Relaxed structures from a DFT study of the reaction P=O + H2 → P(H)-OH of one molecule with one P=O bond in borophosphosilicate glass with three B and two P to 14 Si (modelled as Si28B6P4O75)

They can include metastable forms, forms that only their symmetry keeps from distorting, and reference structures, such as a clean host or a free molecule. Many lattices were held, and may come from another functional. Learned potentials proposed many of the starting structures, and made any amorphous part.

A cell of the film with the gas or its products, at a minimum along the reaction's path (6 B, 2 H, 75 O, 4 P and 28 Si atoms), relaxed in r2SCAN+rVV10:
115
Lattice="11.5217 0.0742 -0.0318 0.0749 11.6752 -0.374 -0.0308 -0.3733 11.58" pbc="T T T"
O 4.216 7.677 0.101
O 6.303 11.067 0.244
O 1.975 3.392 0.251
Si 8.489 8.131 0.252
O 3.742 10.437 0.328
Si 0.266 0.743 0.429
Si 7.162 0.703 0.363
Si 3.553 3.695 0.437
O 1.85 6.72 0.425
O 9.17 9.557 0.523
O 3.845 5.272 0.693
P 3.371 6.753 0.833
O 11.144 11.293 0.813
O 8.601 0.46 1.05
O 6.452 1.965 1.113
O 9.444 5.113 1.074
B 1.033 3.225 1.237
Si 5.034 10.778 1.214
Si 9.611 10.936 1.213
O 0.304 2.084 1.326
O 8.222 7.395 1.674
O 4.068 2.958 1.77
Si 5.266 1.99 2.217
O 0.866 4.189 2.188
Si 8.782 5.983 2.266
O 5.406 9.68 2.349
O 4.683 0.496 2.403
O 3.293 6.996 2.39
O 9.514 10.828 2.819
O 7.507 5.22 2.914
O 9.966 6.272 3.32
O 5.255 5.593 3.446
O 5.802 2.538 3.652
Si 1.36 4.09 3.722
B 6.569 5.891 3.66
Si 3.751 6.079 3.672
B 5.3 9.793 3.714
O 2.786 4.821 3.808
O 1.575 2.536 4.107
Si 10.384 11.11 4.147
O 11.441 0.531 4.163
O 4.169 10.342 4.259
O 6.964 6.875 4.504
O 6.308 9.389 4.529
O 0.301 4.811 4.691
O 11.057 9.731 4.685
Si 10.514 5.831 4.766
O 7.1 0.973 5.049
Si 1.026 1.309 4.999
O 3.564 6.999 5.023
P 5.917 2.008 5.115
O 8.757 8.653 5.162
O 4.645 1.144 5.311
Si 7.202 8.266 5.254
O 2.208 0.306 5.402
O 9.338 5.022 5.504
O 10.944 7.186 5.541
Si 10.296 8.66 5.638
Si 3.721 -0.148 5.652
O 9.374 -0.023 5.724
H 3.371 3.481 5.773
H 4.052 3.695 5.987
O 6.124 3.033 6.125
Si 8.276 1.048 6.216
O 8.9 2.522 6.206
O 0.34 1.924 6.32
O 5.296 5.749 6.441
P 4.149 6.648 6.449
Si 9.183 4.01 6.758
O 6.878 8.215 6.848
O 3.982 11.101 6.816
O 4.489 8.05 7.052
O 10.429 9.116 7.177
O 2.931 6.103 7.278
Si 0.379 2.958 7.543
O 1.728 3.799 7.535
O 10.64 4.018 7.499
O 7.603 0.548 7.583
B 5.789 8.054 7.641
O 8.071 4.631 7.722
Si 2.779 4.78 8.242
O 10.898 -0.133 8.44
Si 10.261 10.092 8.423
O 6.036 10.719 8.427
O 4.16 4.021 8.484
Si 4.538 -0.19 8.624
O 4.782 1.413 8.643
Si 7.494 11.432 8.603
O 8.71 10.358 8.795
O 9.394 1.847 8.919
O 0.389 2.019 8.908
O 5.85 7.898 8.97
P 10.667 1.211 9.224
Si 7.555 4.535 9.24
Si 4.979 2.882 9.282
O 6.518 3.312 9.407
O 3.612 11.008 9.415
O 2.183 5.25 9.663
O 6.83 5.895 9.717
O 11.103 9.508 9.663
B 6.61 7.23 9.884
O 0.513 7.29 9.887
B 0.673 8.64 9.941
O 8.873 4.335 10.163
O 1.893 9.158 10.241
O 7.291 0.6 10.362
Si 1.079 5.959 10.587
O 10.81 0.826 10.708
Si 2.77 10.446 10.663
O 4.33 2.784 10.763
O 11.37 5.023 10.845
O 7.13 7.934 10.935
O 9.484 6.801 11.01
Si 9.782 5.208 11.146
O 1.7 -0.042 11.521

A cell of the film with the gas or its products, at a minimum along the reaction's path (6 B, 2 H, 75 O, 4 P and 28 Si atoms), relaxed in r2SCAN+rVV10:
115
Lattice="11.5217 0.0742 -0.0318 0.0749 11.6752 -0.374 -0.0308 -0.3733 11.58" pbc="T T T"
O 4.176 7.618 0.011
Si 8.433 8.108 0.245
O 6.304 11.061 0.242
O 1.914 3.361 0.257
O 3.759 10.37 0.31
Si 0.276 0.68 0.412
Si 7.152 0.704 0.365
Si 3.494 3.653 0.42
O 1.819 6.665 0.413
O 9.119 9.54 0.482
O 3.82 5.224 0.649
P 3.351 6.708 0.782
O 11.126 11.227 0.764
O 8.601 0.46 1.03
O 6.434 1.957 1.126
O 9.406 5.098 1.105
B 0.981 3.167 1.248
Si 5.034 10.748 1.202
Si 9.587 10.907 1.174
O 0.292 2.001 1.338
O 8.214 7.398 1.692
O 4.008 2.916 1.751
Si 5.217 1.967 2.195
O 0.781 4.122 2.2
Si 8.777 5.992 2.293
O 3.315 6.971 2.333
O 4.653 0.47 2.377
O 5.42 9.669 2.351
O 9.486 10.803 2.779
O 7.514 5.233 2.961
O 9.971 6.26 3.336
O 5.232 5.478 3.387
O 5.717 2.536 3.636
B 6.512 5.885 3.627
Si 3.743 6.046 3.622
Si 1.331 4.058 3.718
O 2.749 4.802 3.74
B 5.338 9.854 3.713
O 11.39 0.537 4.137
O 1.58 2.511 4.119
Si 10.321 11.126 4.119
O 4.238 10.486 4.224
O 6.78 6.911 4.472
O 6.345 9.468 4.535
O 0.286 4.779 4.706
O 11.005 9.774 4.7
Si 10.526 5.837 4.784
Si 0.987 1.286 4.986
O 3.687 6.973 4.962
O 8.755 8.55 5.048
P 5.768 2.131 5.13
O 6.93 1.09 5.189
Si 7.179 8.274 5.224
O 2.146 0.261 5.417
O 4.477 1.326 5.411
O 10.987 7.204 5.519
O 9.255 0.025 5.638
O 9.343 5.069 5.566
Si 10.264 8.648 5.603
Si 3.688 -0.096 5.664
H 3.845 5.015 5.862
O 5.946 3.273 6.027
Si 8.211 1.086 6.241
O 8.822 2.567 6.222
O 0.274 1.914 6.288
P 4.16 6.307 6.388
H 5.764 4.811 6.523
Si 9.188 4.03 6.799
O 5.618 5.764 6.769
O 6.939 8.23 6.824
O 3.99 11.082 6.798
O 4.596 7.796 6.913
O 10.314 9.101 7.146
O 1.747 3.782 7.427
Si 0.39 2.943 7.51
O 10.649 4.005 7.525
O 3.013 6.146 7.513
O 7.606 0.556 7.623
B 5.817 7.914 7.557
O 8.059 4.621 7.768
Si 4.613 11.423 8.247
Si 2.746 4.73 8.271
O 10.908 -0.173 8.41
Si 10.245 10.063 8.41
O 6.044 10.685 8.438
O 4.117 3.925 8.459
O 4.78 1.352 8.643
Si 7.487 11.415 8.627
O 8.72 10.37 8.844
O 9.445 1.839 8.895
O 0.439 1.98 8.861
O 5.89 7.851 8.911
P 10.709 1.18 9.19
Si 4.942 2.816 9.29
Si 7.514 4.501 9.282
O 6.477 3.269 9.391
O 3.599 10.935 9.394
O 11.113 9.438 9.609
O 2.091 5.062 9.702
O 6.776 5.841 9.773
O 0.517 7.213 9.853
B 6.565 7.193 9.877
B 0.676 8.566 9.909
O 8.819 4.272 10.211
O 1.885 9.088 10.244
O 7.268 0.612 10.367
Si 1.034 5.882 10.591
O 10.86 0.795 10.672
Si 2.772 10.371 10.653
O 4.275 2.715 10.757
O 11.307 4.984 10.874
O 9.42 6.764 11.003
O 7.061 7.896 10.951
Si 9.725 5.175 11.171
O 1.715 -0.11 11.528

A cell of the film with the gas or its products, at a minimum along the reaction's path (6 B, 2 H, 75 O, 4 P and 28 Si atoms), relaxed in r2SCAN+rVV10:
115
Lattice="11.6022 -0.2262 0.2442 -0.2275 11.764 -0.137 0.246 -0.1383 11.7051" pbc="T T T"
Si 5.775 8.56 0.135
O 1.516 8.965 0.066
H 2.201 6.089 0.198
O 10.689 0.45 0.326
O 8.31 1.523 0.267
O 4.773 9.798 0.384
H 2.464 6.688 0.548
O 5.151 7.132 0.6
O 9.8 3.579 0.66
O 2.492 3.453 0.793
O 8.253 10.809 0.757
Si 9.242 0.459 1.045
Si 10.224 5.092 1.005
O 7.138 8.745 0.983
O 4.832 0.624 1.312
O 0.114 5.33 1.371
P 1.921 9.266 1.527
B 7.874 9.754 1.528
O 2.574 10.695 1.507
Si 4.226 10.843 1.476
O 4.372 4.847 1.753
O 6.884 5.579 1.84
Si 5.351 6.138 1.871
P 3.009 4.111 1.979
O 9.249 5.76 2.088
O 2.8 8.26 2.127
O 0.542 9.402 2.257
B 0.897 5.826 2.367
B 7.987 6.162 2.4
O 9.434 0.88 2.611
O 2.102 5.21 2.671
O 8.248 9.706 2.833
O 4.946 10.48 2.865
O 0.503 6.871 3.145
O 3.288 3.128 3.166
O 5.087 6.861 3.269
O 7.841 7.153 3.319
Si 0.105 8.389 3.501
O 10.136 8.266 3.924
Si 8.56 8.5 3.861
P 9.011 0.805 4.114
O 7.446 0.928 4.051
Si 4.534 10.302 4.412
O 2.937 10.463 4.491
O 5.27 2.254 4.632
O 9.435 2.209 4.702
Si 3.747 2.777 4.687
O 9.326 11.459 4.748
Si 4.935 7.261 4.809
O 0.813 8.935 4.817
O 4.971 8.867 4.976
Si 6.266 1.108 5.176
O 0.294 1.963 5.203
O 2.853 1.583 5.3
O 3.515 6.677 5.309
O 7.924 8.728 5.323
O 5.282 11.464 5.254
O 1.225 5.125 5.352
Si 1.77 10.008 5.516
O 3.615 4.093 5.613
O 6.189 6.734 5.723
Si 10.527 2.452 5.9
Si 2.724 5.417 5.915
Si 1.46 1.215 6.038
O 10.642 4.065 6
B 11.553 5.065 6.047
O 1.034 11.379 5.96
Si 7.423 7.594 6.359
O 6.917 1.582 6.572
O 11.193 6.298 6.551
O 8.709 6.597 6.702
O 2.455 9.216 6.735
O 10.085 1.902 7.341
P 10.071 7.047 7.361
O 10.308 8.479 7.422
O 1.397 1.828 7.531
O 2.535 5.685 7.48
O 6.956 8.261 7.743
Si 6.844 1.297 8.16
Si 3.028 9.361 8.216
O 4.459 8.662 8.366
O 5.687 0.219 8.473
O 3.089 10.94 8.548
O 8.236 0.693 8.694
Si 9.722 1.311 8.791
O 10.058 6.328 8.769
Si 5.818 7.934 8.828
O 3.595 1.782 8.908
Si 2.035 2.218 8.964
O 6.509 2.669 8.95
Si 2.201 5.358 9.016
O 5.63 6.329 8.953
Si 4.267 0.346 9.216
O 1.939 3.79 9.186
O 1.992 8.678 9.235
O 10.709 0.162 9.351
O 0.861 6.087 9.498
B 4.803 5.567 9.729
O 3.476 5.877 9.838
O 9.761 2.526 9.881
Si 11.033 6.491 10.079
O 1.248 1.47 10.157
O 6.321 8.447 10.265
O 0.619 10.684 10.311
Si 6.277 3.256 10.447
O 5.275 4.491 10.394
Si 0.973 9.141 10.379
O 11.235 8.031 10.523
Si 11.72 0.116 10.623
O 4.427 0.207 10.815
O 7.716 3.698 11.049
Si 9.023 2.79 11.305
O 10.34 5.749 11.311
O 5.653 2.162 11.45
B 5.044 0.998 11.747

A cell of the film after the reaction (6 B, 2 H, 75 O, 4 P and 28 Si atoms), relaxed in r2SCAN+rVV10:
115
Lattice="11.6022 -0.2262 0.2442 -0.2275 11.764 -0.137 0.246 -0.1383 11.7051" pbc="T T T"
O 0.995 9.917 0.091
O 8.283 1.479 0.177
Si 5.785 8.447 0.189
H 2.226 8.188 0.502
O 4.785 9.656 0.513
O 2.542 3.495 0.654
O 9.66 3.579 0.74
O 5.138 7.018 0.663
O 8.053 10.759 0.789
Si 9.158 0.352 0.935
Si 10.277 5.054 0.936
O 7.158 8.595 1.039
O 4.872 0.513 1.258
P 1.825 9.243 1.346
O 0.11 5.218 1.44
Si 4.245 10.763 1.55
B 7.866 9.649 1.557
O 2.616 10.604 1.578
O 4.493 4.672 1.802
O 9.313 5.987 1.823
P 3.05 4.06 1.888
O 6.972 5.517 1.856
Si 5.428 6.002 1.907
O 0.482 9.11 2.168
B 8.07 6.187 2.337
B 0.916 5.742 2.394
H 2.963 7.58 2.404
O 9.454 0.815 2.483
O 2.23 5.283 2.513
O 2.779 8.515 2.57
O 8.374 9.587 2.814
O 4.955 10.51 2.964
O 3.117 3.033 3.066
O 0.55 6.724 3.262
O 5.06 6.738 3.287
O 7.911 7.062 3.361
Si 0.166 8.28 3.546
Si 8.636 8.416 3.903
P 9.043 0.805 3.996
O 7.479 0.954 3.962
O 10.199 8.141 4.053
O 5.168 2.025 4.36
O 9.483 2.227 4.53
Si 3.704 2.666 4.55
Si 4.626 10.259 4.522
O 9.34 11.477 4.667
Si 4.998 7.179 4.838
O 0.899 8.945 4.787
O 3.068 10.46 4.814
O 5.065 8.781 4.972
Si 6.276 1.089 5.069
O 0.237 1.901 5.248
O 2.787 1.575 5.29
O 7.94 8.67 5.34
O 5.488 11.386 5.307
O 3.778 4.031 5.405
O 3.597 6.629 5.424
O 1.375 5.081 5.495
O 10.735 4.141 5.656
B 0.057 5.301 5.743
O 6.261 6.628 5.71
Si 1.779 9.962 5.653
Si 10.517 2.541 5.763
Si 2.912 5.277 5.97
O 1.024 11.35 6.035
Si 1.423 1.188 6.081
O 6.778 1.81 6.429
Si 7.459 7.517 6.372
O 11.269 6.267 6.558
O 8.768 6.542 6.662
O 2.256 9.085 6.927
O 9.96 2.258 7.247
P 10.118 7.018 7.324
O 10.342 8.453 7.364
O 1.404 1.865 7.549
O 2.937 5.275 7.57
O 6.95 8.1 7.783
Si 6.706 1.529 8.023
O 5.61 0.392 8.324
Si 3.014 9.332 8.321
O 4.471 8.65 8.36
O 3.109 10.942 8.447
O 8.116 0.982 8.558
Si 9.601 1.587 8.666
O 10.056 6.332 8.745
O 6.338 2.861 8.873
Si 5.782 7.86 8.867
Si 1.944 2.181 9.045
Si 2.246 5.245 9.027
O 10.55 0.376 9.095
O 3.508 1.772 9.071
O 0.933 6.155 9.064
O 5.498 6.276 9.058
Si 4.252 0.344 9.179
O 1.791 3.743 9.361
O 2.155 8.745 9.549
O 0.243 10.574 9.58
O 9.698 2.686 9.869
B 4.692 5.549 9.889
O 3.356 5.847 10.032
Si 11.158 6.423 9.957
O 1.109 1.343 10.139
Si 11.513 0.032 10.343
O 6.296 8.367 10.313
Si 0.843 9.296 10.322
Si 6.176 3.251 10.447
O 5.172 4.482 10.563
O 11.334 7.895 10.571
O 4.541 0.021 10.736
O 7.612 3.671 11.067
O 10.661 5.487 11.148
Si 8.947 2.803 11.309
O 5.62 2.048 11.36
B 5.09 0.847 11.681
O 10.768 0.031 11.793

A cell of the film with the gas or its products, at a minimum along the reaction's path (6 B, 2 H, 75 O, 4 P and 28 Si atoms), relaxed in r2SCAN+rVV10:
115
Lattice="11.4951 -0.2187 0.25 -0.2227 11.9696 -0.2084 0.2532 -0.2089 11.893" pbc="T T T"
B 1.685 1.54 0.143
O 4.759 7.078 0.182
O 1.924 2.868 0.37
O 6.497 5.194 0.439
O 3.905 4.611 0.611
O -0.175 10.285 0.574
O 5.234 9.563 0.915
Si 5.049 5.701 0.967
O 1.044 0.764 1.07
O 4.489 1.329 1.11
O 8.581 3.685 1.11
Si 2.723 3.809 1.402
Si 0.643 11.297 1.56
O 2.068 10.696 2.025
O 1.766 4.854 2.138
O 6.408 11.574 2.222
B 4.422 2.003 2.321
Si 5.703 10.131 2.346
O 7.904 1.724 2.463
O 3.455 2.912 2.547
O 5.093 5.967 2.549
P 8.481 3.176 2.566
O 10.011 2.877 2.83
O 6.78 9.147 3.075
O 11.217 11.168 3.128
O 4.403 10.377 3.246
Si 6.724 0.954 3.274
O 5.363 1.799 3.273
O 7.771 4.021 3.51
O 8.662 10.54 3.469
Si 2.836 10.661 3.46
Si 1.501 5.441 3.608
O 1.95 6.993 3.619
B 8.004 9.343 3.671
O 0.589 2.403 3.791
O 11.414 5.183 4.13
Si 5.187 6.345 4.114
Si 9.948 11.311 4.079
P 10.645 2.291 4.177
O 2.855 0.152 4.35
O 9.848 0.958 4.411
O 4.332 7.703 4.403
O 2.291 9.453 4.388
O 8.572 8.377 4.453
O 6.69 6.584 4.567
Si 2.746 7.931 4.662
O 2.263 4.661 4.807
O 7.106 0.759 4.853
O 4.594 5.149 5.011
O 9.148 5.846 5.104
Si 8.071 7.022 5.217
O 10.063 3.268 5.26
Si 10.401 4.898 5.334
B 3.457 4.583 5.482
O 10.212 10.723 5.552
B 2.826 0.474 5.683
H 0.247 1.504 6.015
O 2.36 1.669 6.13
P 6.302 0.796 6.207
O 5.095 1.601 6.208
O 2.389 7.483 6.17
O 5.816 11.24 6.256
O 2.909 11.433 6.355
H 11.181 1.213 6.739
O 3.498 3.971 6.7
O 11.04 5.191 6.774
O 7.912 7.349 6.792
O 8.011 10.069 6.96
Si 9.531 10.638 7.009
O 7.365 1.225 7.262
Si 2.503 2.821 7.25
Si 6.463 10.275 7.398
O 5.559 8.958 7.536
O 1.047 3.477 7.551
B 2.513 11.424 7.648
O 9.694 0.175 7.823
Si 0.366 4.905 7.829
Si 2.183 7.39 7.767
O 10.44 9.683 7.929
O 1.187 11.218 7.937
O 1.484 6.006 8.182
O 1.227 8.613 8.194
Si 8.625 1.278 8.306
O 9.15 2.785 8.309
O 8.399 5.322 8.349
Si 7.778 6.801 8.294
Si 0.37 9.933 8.439
O 3.618 7.471 8.5
O 3.011 2.25 8.676
O 6.208 6.752 8.734
O 3.402 11.683 8.653
Si 5.117 7.96 8.755
O 6.395 11.011 8.817
Si 9.205 4.176 9.142
O 10.766 4.569 9.281
O 8.562 7.829 9.296
Si 3.429 1.091 9.704
O 8.234 0.852 9.823
O 0.057 10.097 10.032
Si 7.282 11.443 10.085
O 5.231 8.698 10.207
O 4.827 1.485 10.393
O 8.305 10.244 10.445
O 8.471 3.995 10.556
Si 8.541 8.65 10.691
O 2.309 0.785 10.841
O 0.886 7.99 11.239
O 6.547 -0.157 11.53
O 9.937 8.479 11.509
P 11.459 8.89 11.502
O 7.37 8.04 11.616
Si 5.706 1.218 11.709
Si 5.754 8.237 11.677
O 6.731 2.437 11.882
Si 7.656 3.74 11.898

A cell of the film after the reaction (6 B, 2 H, 75 O, 4 P and 28 Si atoms), relaxed in r2SCAN+rVV10:
115
Lattice="11.4951 -0.2187 0.25 -0.2227 11.9696 -0.2084 0.2532 -0.2089 11.893" pbc="T T T"
B 1.731 1.519 0.141
Si 7.523 3.971 0.123
O 4.795 7.034 0.222
O 1.961 2.853 0.353
O 6.585 5.19 0.586
O 3.98 4.56 0.67
O 11.31 10.052 0.817
Si 5.106 5.674 1.035
O 5.172 9.55 0.965
O 1.091 0.742 1.069
O 4.55 1.419 1.084
O 8.676 3.641 1.232
Si 2.742 3.791 1.405
Si 0.644 11.272 1.544
O 2.061 10.65 2.017
O 1.778 4.855 2.111
B 4.424 2.004 2.331
O 6.383 11.552 2.279
Si 5.655 10.122 2.391
O 7.875 1.714 2.508
O 3.399 2.856 2.577
O 5.08 5.97 2.612
P 8.553 3.129 2.708
O 10.02 2.807 3.074
O 6.706 9.105 3.111
O 11.226 11.15 3.116
Si 6.707 0.946 3.316
O 5.318 1.76 3.313
O 4.361 10.396 3.3
O 8.666 10.421 3.37
Si 2.784 10.628 3.471
O 0.583 2.477 3.576
O 7.76 3.988 3.583
Si 1.46 5.423 3.58
O 1.958 6.955 3.641
B 7.953 9.279 3.66
Si 9.907 11.223 4.016
O 11.376 5.187 4.101
H 1.299 2.189 4.175
Si 5.146 6.344 4.174
O 9.734 0.837 4.314
O 2.72 0.116 4.359
O 4.316 7.723 4.439
O 2.24 9.425 4.404
P 10.663 2.125 4.548
O 8.5 8.35 4.49
O 6.635 6.535 4.686
Si 2.725 7.912 4.687
O 2.183 4.566 4.767
O 7.057 0.752 4.906
O 4.481 5.169 5.047
O 9.133 5.878 5.157
Si 10.389 4.931 5.342
Si 8.025 7.013 5.287
O 10.027 3.329 5.385
B 3.367 4.537 5.472
O 10.199 10.645 5.494
B 2.723 0.432 5.693
H 11.217 1.572 5.717
O 2.172 1.621 6.098
O 2.371 7.461 6.192
P 6.259 0.815 6.261
O 5.045 1.612 6.255
O 5.771 11.265 6.34
O 2.908 11.447 6.368
O 3.407 3.89 6.67
O 11.108 5.278 6.746
O 7.889 7.371 6.856
O 8.009 10.15 6.986
Si 9.535 10.708 6.96
Si 2.403 2.765 7.245
O 7.324 1.259 7.314
O 0.958 3.443 7.539
Si 6.462 10.3 7.454
O 9.749 0.306 7.62
O 5.567 8.976 7.588
B 2.562 11.392 7.678
Si 0.361 4.921 7.812
Si 2.154 7.372 7.787
O 10.421 9.793 7.942
O 1.256 11.145 7.993
O 1.549 5.941 8.197
O 1.1 8.529 8.176
Si 8.659 1.308 8.271
O 9.117 2.83 8.377
O 8.352 5.334 8.425
Si 7.734 6.812 8.353
Si 0.345 9.908 8.447
O 3.573 7.554 8.534
O 2.95 2.167 8.64
O 3.475 11.658 8.657
O 6.158 6.756 8.773
Si 5.09 7.985 8.801
O 6.407 10.994 8.893
Si 9.207 4.218 9.21
O 10.767 4.63 9.262
O 8.514 7.843 9.351
Si 3.474 1.071 9.7
O 8.369 0.777 9.777
O 0.027 10.053 10.037
Si 7.344 11.446 10.117
O 5.209 8.691 10.267
O 4.868 1.523 10.369
O 8.336 10.24 10.527
O 8.594 4.083 10.683
Si 8.532 8.644 10.756
O 2.374 0.75 10.851
O 0.901 7.972 11.255
O 6.617 -0.085 11.545
O 9.939 8.42 11.543
P 11.453 8.854 11.512
Si 5.773 1.292 11.686
O 7.359 8.062 11.693
Si 5.737 8.225 11.733
O 6.816 2.493 11.826

A cell of the film after the gas was taken out (6 B, 75 O, 4 P and 28 Si atoms), relaxed in r2SCAN+rVV10:
113
Lattice="11.4951 -0.2187 0.25 -0.2227 11.9696 -0.2084 0.2532 -0.2089 11.893" pbc="T T T"
B 1.715 1.508 0.098
O 4.755 7.093 0.231
O 1.95 2.841 0.309
O 6.511 5.224 0.495
O 3.907 4.615 0.604
O 11.297 10.029 0.836
O 5.235 9.595 0.907
O 1.033 0.75 1.013
Si 5.043 5.703 0.996
O 4.556 1.389 1.076
O 8.602 3.701 1.146
Si 2.713 3.794 1.36
Si 0.622 11.297 1.529
O 2.046 10.7 2
O 1.718 4.814 2.087
B 4.427 2.024 2.301
O 6.384 11.59 2.255
Si 5.68 10.146 2.353
O 7.877 1.737 2.472
O 3.427 2.898 2.518
P 8.486 3.174 2.596
O 5.062 5.926 2.585
O 10.007 2.839 2.875
O 6.757 9.16 3.08
O 11.181 11.21 3.081
O 4.368 10.375 3.241
Si 6.698 0.975 3.297
O 5.329 1.81 3.288
Si 2.797 10.641 3.442
O 7.787 4.022 3.547
O 8.642 10.55 3.5
Si 1.467 5.411 3.558
O 1.938 6.956 3.569
B 7.981 9.35 3.678
O 0.58 2.382 3.866
O 11.38 5.168 4.097
Si 5.156 6.317 4.147
Si 9.951 11.307 4.081
P 10.637 2.279 4.237
O 2.245 9.414 4.337
O 2.772 0.109 4.363
O 4.304 7.682 4.409
O 8.544 8.369 4.442
O 9.846 0.948 4.497
O 6.66 6.563 4.602
Si 2.71 7.899 4.627
O 2.233 4.626 4.747
O 7.085 0.808 4.875
O 4.551 5.131 5.052
O 9.137 5.854 5.13
Si 8.049 7.024 5.225
O 10.058 3.273 5.305
Si 10.397 4.909 5.335
B 3.404 4.523 5.453
O 10.282 10.679 5.526
B 2.733 0.378 5.704
O 2.33 7.463 6.133
P 6.303 0.831 6.243
O 2.193 1.521 6.211
O 5.085 1.619 6.272
O 2.914 11.336 6.338
O 5.837 11.271 6.286
O 3.409 3.855 6.637
O 11.08 5.224 6.751
O 7.899 7.39 6.792
O 8.064 10.171 6.985
Si 9.594 10.724 6.985
Si 2.409 2.741 7.244
O 7.386 1.258 7.283
Si 6.507 10.318 7.424
O 0.964 3.428 7.541
O 9.811 0.32 7.645
O 5.613 8.993 7.552
Si 2.166 7.367 7.732
B 2.593 11.37 7.656
Si 0.377 4.902 7.811
O 10.457 9.796 7.971
O 1.298 11.136 8.028
O 1.564 5.936 8.151
O 1.123 8.515 8.172
Si 8.704 1.322 8.258
O 9.152 2.848 8.341
O 8.39 5.358 8.346
Si 7.757 6.831 8.29
O 3.604 7.554 8.443
Si 0.386 9.899 8.464
O 3.516 11.713 8.597
O 2.963 2.241 8.683
O 6.184 6.765 8.721
Si 5.113 7.991 8.745
O 6.426 11.023 8.858
Si 9.219 4.244 9.159
O 10.78 4.646 9.267
O 8.537 7.858 9.292
Si 3.479 1.093 9.678
O 8.388 0.801 9.764
O 0.078 10.036 10.057
Si 7.361 11.462 10.088
O 5.204 8.689 10.218
O 4.874 1.52 10.357
O 8.342 10.244 10.489
O 8.535 4.116 10.603
Si 8.54 8.645 10.707
O 2.389 0.724 10.828
O 0.882 7.935 11.287
O 6.641 -0.078 11.525
O 9.935 8.423 11.513
P 11.457 8.836 11.526
O 7.357 8.04 11.619
Si 5.764 1.277 11.671
Si 5.742 8.245 11.688
O 6.783 2.503 11.805
Si 7.698 3.804 11.92

A cell of the film with the gas or its products, at a minimum along the reaction's path (6 B, 2 H, 75 O, 4 P and 28 Si atoms), relaxed in r2SCAN+rVV10:
115
Lattice="11.6022 -0.2262 0.2442 -0.2275 11.764 -0.137 0.246 -0.1383 11.7051" pbc="T T T"
O 1.528 8.857 -0.023
Si 5.89 8.526 0.087
O 10.765 0.454 0.342
O 8.394 1.548 0.3
O 4.877 9.758 0.318
O 9.877 3.638 0.616
O 5.269 7.099 0.556
O 8.325 10.814 0.739
O 2.607 3.32 0.84
Si 10.28 5.166 0.927
O 7.248 8.728 0.939
Si 9.315 0.462 1.055
O 0.218 5.493 1.177
O 4.852 0.559 1.29
P 1.969 9.125 1.434
O 2.643 10.545 1.438
Si 4.285 10.762 1.424
B 7.955 9.75 1.5
O 4.452 4.826 1.669
O 6.97 5.55 1.836
Si 5.436 6.109 1.832
H 0.524 2.736 2.039
P 3.097 4.102 1.963
O 2.823 8.074 1.988
O 9.339 5.791 2.068
O 0.606 9.296 2.193
B 0.965 5.865 2.259
B 8.066 6.16 2.385
O 2.169 5.245 2.527
O 9.492 0.85 2.63
H 0.176 2.663 2.696
O 8.309 9.705 2.812
O 5.01 10.392 2.812
O 0.524 6.801 3.15
O 5.124 6.825 3.224
O 3.374 3.257 3.251
O 7.896 7.153 3.295
Si 0.154 8.338 3.472
Si 8.614 8.499 3.845
O 10.19 8.261 3.915
O 7.487 0.916 4.043
P 9.05 0.782 4.125
Si 4.593 10.253 4.362
O 2.994 10.43 4.414
O 5.319 2.236 4.658
O 9.474 2.187 4.713
Si 3.809 2.791 4.744
Si 4.985 7.212 4.768
O 0.887 8.899 4.769
O 9.346 11.434 4.769
O 5.012 8.818 4.944
Si 6.309 1.073 5.173
O 0.321 1.909 5.206
O 5.328 11.42 5.206
O 2.89 1.581 5.282
O 3.583 6.611 5.295
O 7.952 8.713 5.3
O 1.33 5.056 5.437
Si 1.843 9.977 5.458
O 6.25 6.673 5.654
O 3.703 4.045 5.764
B 0.034 5.25 5.804
Si 10.572 2.423 5.908
O 1.108 11.34 5.921
Si 1.508 1.179 6.024
O 10.716 4.034 5.987
Si 2.819 5.389 6.004
Si 7.466 7.542 6.304
O 11.265 6.278 6.493
O 6.961 1.517 6.578
O 8.773 6.561 6.605
O 2.562 9.198 6.668
P 10.123 7.028 7.273
O 10.35 8.462 7.321
O 10.122 1.889 7.351
O 1.437 1.775 7.523
O 2.657 5.758 7.559
O 6.978 8.144 7.706
Si 6.889 1.271 8.172
Si 3.082 9.367 8.167
O 4.519 8.697 8.382
O 5.729 0.203 8.504
O 3.113 10.951 8.488
O 8.281 0.673 8.715
O 10.087 6.324 8.687
Si 9.764 1.3 8.803
Si 5.843 7.889 8.813
O 3.64 1.789 8.891
Si 2.076 2.213 8.941
O 6.558 2.658 8.94
O 5.538 6.306 8.975
O 1.953 3.789 9.123
Si 2.224 5.367 9.066
O 2.009 8.685 9.147
Si 4.287 0.34 9.203
O 10.757 0.159 9.371
O 0.856 6.076 9.497
B 4.772 5.538 9.807
O 9.8 2.527 9.878
O 3.442 5.824 10.016
Si 11.027 6.515 10.013
O 1.301 1.48 10.153
O 6.438 8.391 10.219
Si 1.001 9.132 10.307
O 0.692 10.688 10.316
Si 6.311 3.221 10.445
O 5.297 4.448 10.408
O 11.238 8.066 10.41
Si 11.783 0.118 10.632
O 4.395 0.184 10.805
O 7.743 3.678 11.056
O 10.285 5.817 11.245
Si 9.077 2.807 11.306
O 5.702 2.094 11.424
B 5.052 0.953 11.731
